{"formula": "C at the coincidence interface of Ir(111) with N-terminated TiN(111)", "case": "one solute atom per 1.02 nm², matched at 16:13 surface cells, rotated by 13.9°, TiN strained by 0.8% and 0.8%", "xc": "r²SCAN", "remark": "not checked against measurements; an idealized interface, with no sites tried inside the TiN", "segregation energy from an interstitial site in bulk Ir (negative if bound) (most stable site) [eV]": -2.02}